Calculated properties

Within r2SCAN+rVV10, hexafluorobutadiene adsorbed on α-cristobalite SiO2(101) with 2.4 OSiMe3 and 2.4 OH per nm² (coverage 0.61 per nm², intact) (remark: not checked against measurements; one of several forms of this termination; at best metastable, as a reacted form is lower in r2SCAN+rVV10) is found to have an adsorption energy, negative when adsorption is favourable of -0.52 eV.